Computed values

r2SCAN+rVV10 run on CdCl2 (space group P-3m1, #164) finished: volumetric mass density = 4.11 g/cm3, formation energy ΔEcp relative to the most competing phases = -133 meV per atom, cohesive energy of the solid = 2.75 eV atom⁻¹; vs measured: CdCl2 (R-3m): density 4.05 g/cm³ (given as relative density), cohesive energy 2.57 eV per atom (heats of formation)
DFT-r2SCAN run on HeTi2Ni2Al10 (space group I4/mmm) finished: volumetric mass density = 3.71 g/cm3, cohesive energy of the solid = 3.94 eV atom⁻¹, density of states at the Fermi level = 0.436 per eV per atom
DFT-r2SCAN run on Re5Ga4Si6 (space group P4/n) finished: volumetric mass density = 11.33 g/cm3, formation energy ΔEcp relative to the most competing phases = 38 meV per atom, cohesive energy of the solid = 5.44 eV atom⁻¹, density of states at the Fermi level = 0.17 per eV per atom
r2SCAN+rVV10 run on AcBeGe (space group P6_3/mmc, #194) finished: volumetric mass density = 7.53 g/cm3, formation energy ΔEcp relative to the most competing phases = -38 meV per atom, cohesive energy of the solid = 4.53 eV atom⁻¹, density of states at the Fermi level = 0.40 per eV per atom
DFT-r2SCAN run on Sc6TeO12 (space group R-3, #148) finished: volumetric mass density = 4.53 g/cm3, formation energy ΔEcp relative to the most competing phases = -23 meV per atom, cohesive energy of the solid = 6.52 eV atom⁻¹
DFT-r2SCAN run on ThB6 (space group Pm-3m, #221) finished: volumetric mass density = 7.11 g/cm3, formation energy ΔEcp relative to the most competing phases = -31 meV per atom, cohesive energy of the solid = 6.68 eV atom⁻¹, density of states at the Fermi level = 0.20 per eV per atom; vs measured: density 6.99 g/cm³ (cubic), cohesive energy 6.26 eV per atom (cubic, atomization energy from thermochemical data at 298 K)
DFT-r2SCAN run on ThNiZnGe2 (space group I-4m2, #119) finished: volumetric mass density = 9.45 g/cm3, cohesive energy of the solid = 4.52 eV atom⁻¹, density of states at the Fermi level = 0.267 per eV per atom
DFT-r2SCAN run on TaV2B6 (space group P6/mmm, #191) finished: volumetric mass density = 7.75 g/cm3, formation energy ΔEcp relative to the most competing phases = 37 meV per atom, cohesive energy of the solid = 6.78 eV atom⁻¹, density of states at the Fermi level = 0.42 per eV per atom
DFT-r2SCAN run on TiNb5B6S6 (space group P31m, #157) finished: volumetric mass density = 4.90 g/cm3, cohesive energy of the solid = 6.16 eV atom⁻¹, density of states at the Fermi level = 0.21 per eV per atom
DFT-r2SCAN run on RbLaSe2 (space group R-3m) finished: volumetric mass density = 4.62 g/cm3, formation energy ΔEcp relative to the most competing phases = -154 meV per atom, cohesive energy of the solid = 4.53 eV atom⁻¹
r2SCAN+rVV10 run on LuAgTe2 (space group R-3m) finished: volumetric mass density = 7.97 g/cm3, formation energy ΔEcp relative to the most competing phases = 61 meV per atom, cohesive energy of the solid = 4.11 eV atom⁻¹; vs measured: LuAgTe2 (trigonal, CuScS2 type, P3m1): density 8.06 g/cm³ (X-ray)
DFT-r2SCAN run on PdAl12 (space group Cmmm, #65) finished: volumetric mass density = 3.37 g/cm3, formation energy ΔEcp relative to the most competing phases = 38 meV per atom, cohesive energy of the solid = 3.75 eV atom⁻¹, density of states at the Fermi level = 0.33 per eV per atom
r2SCAN+D4 run on BOF (space group P21/c) finished: volumetric mass density = 2.70 g/cm3
r2SCAN+rVV10 run on ZrNBr (space group Pmmn, #59) finished: volumetric mass density = 4.77 g/cm3, formation energy ΔEcp relative to the most competing phases = 43 meV per atom, cohesive energy of the solid = 5.99 eV atom⁻¹
r2SCAN+rVV10 run on CoRhO2(OH)2 (space group Pm, #6) finished: volumetric mass density = 6.34 g/cm3, formation energy ΔEcp relative to the most competing phases = 13 meV per atom, cohesive energy of the solid = 4.52 eV atom⁻¹
r2SCAN+rVV10 run on Ta2Sb (space group P4/nmm, #129) finished: volumetric mass density = 12.78 g/cm3, formation energy ΔEcp relative to the most competing phases = 81 meV per atom, cohesive energy of the solid = 6.61 eV atom⁻¹, density of states at the Fermi level = 0.40 per eV per atom